{"formula": "Bi2Mg2Ca", "sg": "P-3m1", "case": "+1% biaxial strain in (0001), no Poisson relaxation", "xc": "DFT-PBEsol", "mean distance to the nearest neighbour [Å]": 3.010, "shortest distance from Mg to its first shell of neighbours [Å]": 2.938, "longest distance from Mg to its first shell of neighbours [Å]": 2.979}